DFT results

gaseous Ti(C16H29Si)(C7H7) (C16H29Si has SMILES Cc1c(C(C)C)c(C(C)C)c(C)[c-]1[Si](C)(C)C, C7H7 has SMILES C1=CC=C[CH-]C=C1), from the crystal with space group Cmce, 4 formula units per primitive cell, hypothetical packing copied from the Zr analogue by r2SCAN on geometries relaxed in each spin -> energy gap E(S = 1) − E(S = 0) 98 kJ/mol